{"compound": "orthorhombic BaSrCa6Se8", "space_group": "Imm2, #44", "method": "r2SCAN0", "remark": "doubtful: it includes the strain energy of another functional's geometry", "mixing enthalpy with respect to Imma BaCa3Se4 and Imma SrCa3Se4 [meV atom⁻¹]": 4.302}